Computed values

MgAl2GeO6 [R3] by PBEsol → hole eff. mass (directional harmonic avg.) 2.072 m_e
SrLa2SnO6 [R-3] by SCAN → hole eff. mass (directional harmonic avg.) 1.210 m_e
AlPSiS [P3m1] by r²SCAN+D3(BJ) → hole eff. mass (directional harmonic avg.) 0.552 m_e, G_VRH 23.67 GPa, Young's modulus E in the Hill approximation 58.86 GPa, elastic modulus C11 151.4 GPa, elastic modulus C12 32.85 GPa
Pb2SnTiO6 [P4/mmm] by r²SCAN → hole eff. mass (directional harmonic avg.) 0.516 m_e